Calculated properties

interstitial H at the coincidence interface of NiAl(110) with Ta-terminated WC-type TaN(0001), most stable site, one solute atom per 1.51 nm², matched at 13:20 surface cells, rotated by 16.1°, TaN strained by 1.5% and -0.6%
functional: r²SCAN
remark: an idealized interface, with no sites tried inside the TaN
d_min(H-Ni) at the H solute: 1.73 Å
d_min(H-Ta) at the H solute: 1.92 Å
volume of the Voronoi polyhedron around the H solute: 9.2 Å3

interstitial H at the coincidence interface of NiAl(110) with O-terminated α-quartz SiO2(0001), most stable site, one solute atom per 1.74 nm², matched at 15:8 surface cells, rotated by 30°, SiO2 strained by 2.9% and 0.8%
functional: r²SCAN
remark: an idealized interface, with no sites tried inside the SiO2; the partner has distorted
d_min(H-Ni) at the H solute: 1.60 Å
Bader charge of solute H: -0.29 e
volume of the Voronoi polyhedron around the H solute: 13.9 Å3